We ran the learned potential PET-MAD, at its own relaxed structure and not DFT's on orthorhombic rubidium zinc fluoride (RbZn2F5) in Cmmm and found that its MLFF-relaxed volume is 13.16 Å³/atom, its MLIP formation energy of the MLIP-relaxed structure is -2.721 eV per atom and its ML-predicted energy above hull at the ML-relaxed geometry is 30 meV per atom.